r2SCAN meta-GGA predicts that an O atom (bonded to 2 In, 1 Ga and 1 Zn; 3.15 Å from the defect) at interstitial H (charge -1; as a hydroxyl; nearest metals In at 2.6 Å, In at 2.7 Å, In at 3.0 Å, Zn at 3.0 Å and In at 3.2 Å) in amorphous multicomponent oxide with In, Ga and Zn cations in a mole ratio of 4:2:3 (remark: such values missed their lab check; a learned potential made the glass; metals trap two of the electrons, and in HSE06 such forms are almost never as stable as charge +1) has a C_Q(¹⁷O) of -2.51 MHz and a quadrupolar asymmetry parameter η_Q of 0.88.
HSE06 on r2SCAN geometries predicts that an O atom (bonded to 1 In, 1 Ga and 2 Zn at 1.85 to 2.45 Å) in amorphous InGaZnO4 cooled from the melt at 270 K/ps (pristine, quenched model 3) (remark: such values missed their lab check; a learned potential made the glass) has a C_Q(¹⁷O) of 2.59 MHz.
LAK on r2SCAN geometries gives an O atom (bonded to 2 In and 2 Zn at 1.95 to 2.27 Å) in amorphous ternary oxide containing indium and zinc in a mole ratio of 1 to 3 (pristine, quenched model 1) (remark: such values missed their lab check; a learned potential made the glass) a C_Q(¹⁷O) of -2.37 MHz.
r2SCAN meta-GGA gives an O atom (bonded to 3 In at 2.07 to 2.25 Å) in amorphous In-Ga-Zn oxide (In:Ga:Zn = 3:1:1) (defect-free, quenched sample 4) (remark: such values missed their lab check; a learned potential made the glass) a C_Q(¹⁷O) of 4.86 MHz and a quadrupolar asymmetry parameter η_Q of 0.61.